Computed values

PET-OMAD-S (machine-learned potential) predicts that WSe3 (P4/ncc, No. 130) (remark: doubtful: it includes the strain energy of another functional's geometry) has a relative total energy (P-421m phase taken as zero) of -123.9 meV atom⁻¹. DFT (r2SCAN) gives L12 LuAl3 (Pm-3m, No. 221) a volume per atom of 18.2 Å^3/atom. DFT-PBEsol gives ordered AlP0.25As0.75 (Pmm2, No. 25) (+3% biaxial strain in (001), no Poisson relaxation) a lowest optical phonon frequency at Γ (imaginary shown as negative) of 89.64 cm⁻¹. SevenNet-l3i5 (machine-learned potential) predicts that Ta6FeNi (Pm-3, No. 200) (remark: without LO-TO splitting) has a highest phonon wavenumber at q = 0 (without LO–TO splitting) of 226 cm⁻¹. optB88-vdW predicts that ordered Ga0.4In0.6As (R3m, No. 160) has a volume per atom of 27.7 Å^3/atom. TPSS gives a sheet of GeCrTe3 (+1.2% biaxial strain in its plane) an IP of 5.11 eV. vdW-DF-cx gives La3Si2N3O4 (Immm) (+2.25% biaxial strain in the (001) plane) a mh* (harmonic average over directions) of 1.906 m₀, a strain-induced change in total energy of 9.451 meV atom⁻¹ and a direction-averaged in-plane stress σip (positive for tension) of 5.278 GPa. DFT-PBEsol predicts that HfNbTa2Mo4 (P4/mmm, No. 123) has an electronic density of states near the Fermi level (within about 0.2 eV) of 0.904 states/eV per atom. DFT-PBE gives cubic Laves phase HfCo2 a maximum atom-resolved spin moment of 0.751 μ_B. PBE0@PBE gives SnGe3HfSiN8 (Pm, No. 6) (uniaxial strain ε = +0.75% along [100]) a theoretical minimum vertical band gap of 3.482 eV. PET-OMat-S (machine-learned potential) gives a 2D form of WVS4 (biaxially strained in plane by -1.5%) a strain-induced change in total energy of 6.687 meV atom⁻¹ and an avg. in-plane σ2D (tension > 0) of -2.449 N/m. mBJ predicts that ordered ScIn0.5Ga0.5O3 (P-3m1, No. 164) has a mh* (harmonic average over directions) of 1.091 m₀. DFT-PBEsol predicts that ordered Ga1.5Al0.5O3 (Cm, No. 8) (-1.5% biaxial strain in (010), no Poisson relaxation) has a strain-induced change in total energy of 6.862 meV atom⁻¹ and a direction-averaged in-plane stress σip (positive for tension) of -6.896 GPa. MS2 gives ZnO (F-43m, No. 216) (uniaxial strain ε = +3% along [111]) a strain-induced change in total energy of 5.363 meV atom⁻¹ and a longitudinal stress in uniaxial tension (+) or compression (−) of 5.048 GPa. vdW-DF-cx gives Zr2NbN3 (Immm, No. 71) a volume per atom of 11.5 Å^3/atom. Tersoff (force field) predicts that ordered Si0.5Ge0.5 (P3m1, No. 156) has a c44 of 49.74 GPa.